First-principles data

| compound | space group | theory | remark | formation energy from the elements [eV per atom] |
|---|---|---|---|---|
| SnSi4C | P3m1 | rev-vdW-DF2 | - | 0.28 |
| C2H3AgClN | P21/m | vdW-DF-cx | doubtful: it includes the strain energy of another functional's geometry | -0.02 |